Task: estimate the HSE06 result for nitrogen substituting for oxygen in amorphous indium gallium oxide with In:Ga = 2:1 (at an O site originally bonded to Ga at 1.90 Å, In at 2.14 Å, In at 2.20 Å, In at 2.43 Å) (remark: a learned potential made the glass; not checked against measurements, and a related check on crystals missed; a single hole may be bound too weakly; one site in one model).
Answer: transition level below conduction band (+1/0) 0.45 eV, transition level below conduction band (0/-1) 0.70 eV, transition level above valence band (+1/0) 1.99 eV and transition level above valence band (0/-1) 1.73 eV

Q: What does DD-PBE0 give for oxygen vacancy (V_O) in amorphous indium zinc oxide with In:Zn = 5:1 (mean over sites) (remark: a learned potential made the glass; not checked against measurements; leaves out sites that trap nothing, so probably too deep for the whole film; some of its traps are shallow in r2SCAN, and may ionise in a larger cell)?
A: The transition level below conduction band (+2/0) is -0.27 eV, the transition level below conduction band (+2/0, after any downhill hop at each charge) is -0.56 eV and the transition level below conduction band (+2/0, with both charges kept at one site) is -0.06 eV.

Task: estimate the r2SCAN result for amorphous InGaZnO4 (quenching rate = 3 K/ps) with one O atom replaced by N (at an O site originally bonded to Ga at 1.84 Å, Ga at 1.86 Å, In at 2.20 Å) (remark: a learned potential made the glass; not checked against measurements, and a related check on crystals missed; a single hole may be bound too weakly; one site in one model; includes a lasting rearrangement of the glass).
Answer: transition level below conduction band (+1/0) 1.14 eV and transition level above valence band (+1/0) 0.42 eV

Q: What does HSE06 give for N on O's site in amorphous In-Ga-Zn oxide (In:Ga:Zn = 1:4:1) (at an O site originally bonded to Ga at 1.83 Å, Ga at 1.87 Å, In at 2.25 Å) (remark: a learned potential made the glass; not checked against measurements, and a related check on crystals missed; a single hole may be bound too weakly; one site in one model)?
A: The transition level below conduction band (+1/0) is 1.62 eV, the transition level below conduction band (0/-1) is 0.83 eV, the transition level above valence band (+1/0) is 1.58 eV and the transition level above valence band (0/-1) is 2.37 eV.

Task: estimate the HSE06 result for nitrogen substituting for oxygen in amorphous indium zinc oxide with In:Zn = 1:2 (at an O site originally bonded to Zn at 1.88 Å, In at 2.03 Å, In at 2.05 Å) (remark: a learned potential made the glass; not checked against measurements, and a related check on crystals missed; the RPA puts such levels lower in energy; one site in one model).
Answer: transition level below conduction band (+1/-1) 0.73 eV

Task: estimate the HSE06 (relaxed in HSE06) result for an intact O2 molecule in the interstitial space of amorphous In–Ga–Zn oxide (In/Ga/Zn = 1/1/2) (at a site beside a void where it rests at charge 0 as a triplet O2 molecule, with O bonded to no metal, and O bonded to no metal) (remark: a learned potential made the glass; not checked against measurements, and a related check on crystals missed; one site in one model; includes a lasting rearrangement of the glass).
Answer: transition level below conduction band (0/-2) 0.88 eV and transition level below conduction band (-1/-2) 1.07 eV

Task: estimate the HSE06 result for the +2 charge state of a peroxide created by self-trapping of holes in a-In-Ga-O (In-to-Ga ratio of 1 to 2) (on atoms within a few Å of an O site at the top of the valence band, originally bonded to Ga at 1.81 Å, Ga at 1.86 Å) (remark: a learned potential made the glass; not checked against measurements, and a related check on crystals missed; one site in one model).
Answer: transition level below conduction band (+2/0) 1.85 eV and transition level above valence band (+2/0) 0.96 eV

Task: estimate the HISS result for F on O's site in amorphous In-Ga-Zn oxide (In:Ga:Zn = 2:1:1) (at an O site originally bonded to Ga at 1.87 Å, In at 2.10 Å, In at 2.25 Å) (remark: a learned potential made the glass; not checked against measurements; one site in one model).
Answer: transition level below conduction band (+1/-1) -0.79 eV

Task: estimate the HSE06 result for fluorine substituting for oxygen in amorphous indium gallium zinc oxide (In:Ga:Zn = 3:1:1) (mean over sites) (remark: a learned potential made the glass; not checked against measurements; some sites trap no further electrons; some of its traps are shallow in r2SCAN, and may ionise in a larger cell).
Answer: transition level below conduction band (+1/-1) -1.07 eV

Task: estimate the DD-PBE0 result for nitrogen substituting for oxygen in amorphous indium zinc oxide with In:Zn = 1:1 (at an O site originally bonded to Zn at 1.93 Å, Zn at 1.95 Å, In at 2.05 Å, Zn at 2.18 Å) (remark: a learned potential made the glass; not checked against measurements, and a related check on crystals missed; a single hole may be bound too weakly; one site in one model).
Answer: transition level below conduction band (+1/0) 0.62 eV, transition level below conduction band (0/-1) 0.77 eV, transition level above valence band (+1/0) 2.05 eV and transition level above valence band (0/-1) 1.90 eV

Task: estimate the HISS result for a-In-Ga-Zn-O (In:Ga:Zn = 10:1:1) containing an H_i defect (mean over samples) (remark: a learned potential made the glass; not checked against measurements).
Answer: transition level below conduction band (+1/-1, between each charge's most stable site, counting only the hydride at -1) -0.92 eV

Task: estimate the HISS result for fluorine substituting for oxygen in amorphous indium gallium zinc oxide (In:Ga:Zn = 3:2:1) (at an O site originally bonded to Ga at 1.87 Å, Zn at 2.04 Å, Zn at 2.09 Å, In at 2.10 Å) (remark: a learned potential made the glass; not checked against measurements; one site in one model).
Answer: transition level below conduction band (+1/-1) -0.66 eV